hcp Pt was studied in GFN1-xTB (tight binding) (remark: doubtful: it relaxed to a cell whose proportions differ from the given one's by over 8%), where its energy relative to fcc equals -31.21 meV/atom.
Within GFN1-xTB (tight binding), hcp Ru (P6_3/mmc, no. 194) is found to have an energy relative to fcc of -24.77 meV/atom.
Within rSCAN, hcp Ag (P63/mmc) (started as hcp) (remark: doubtful: it includes the strain energy of another functional's geometry) is found to have an energy relative to fcc of 4.76 meV/atom.
Within EAM (force field), cubic Al (Im-3m, no. 229) is found to have an energy relative to fcc of 105.5 meV/atom.
Within r²SCAN, 4H-Au (P6_3/mmc, no. 194) (P63/mmc symmetry prior to optimization) (remark: doubtful: it includes the strain energy of another functional's geometry) is found to have an energy relative to fcc of 2.36 meV/atom.
Within ADP (force field), Ni (Im-3m) is found to have an energy relative to fcc of 67.29 meV/atom.
Within GFN1-xTB (tight binding), hexagonal Ir (P6_3/mmc, no. 194) is found to have an energy relative to fcc of 22.51 meV/atom.